According to r2SCAN, monoclinic ZnCdHg2S3Se in Pm, #6 has a mixing energy relative to Cd2Hg2S3Se and Zn2Hg2S3Se in the Pm structure of 4.083 meV atom⁻¹.